DFT results

With r2SCAN+rVV10, we obtain for antipolar orthorhombic (Pbca) ZrO2 with Mg on 3.12% of the cation sites and W on 3.12% of the cation sites (stress-free, one quasi-random Zr30MgWO64 cell) an effective coordination number (ECN) of Mg of 6.4, an average bond length l$_{av}$ of Mg of 2.175 Å, an effective coordination number (ECN) of Zr of 6.8, an average bond length l$_{av}$ of Zr of 2.146 Å, an effective coordination number (ECN) of W of 6.6 and an average bond length l$_{av}$ of W of 1.982 Å.

Calculations on polar orthorhombic (Pca21) Hf$_{0.75}$Zr$_{0.25}$O$_{2}$ with Mg on 3.12% of the cation sites and compensating vacancies on 1.56% of the O sites (stress-free, one quasi-random Hf23Zr8MgO63 cell) with r2SCAN+rVV10 yield an effective coordination number (ECN) of Mg of 5.6, an average bond length l$_{av}$ of Mg of 2.109 Å, an effective coordination number (ECN) of Hf of 6.7, an average bond length l$_{av}$ of Hf of 2.130 Å, an effective coordination number (ECN) of Zr of 6.6 and an average bond length l$_{av}$ of Zr of 2.136 Å.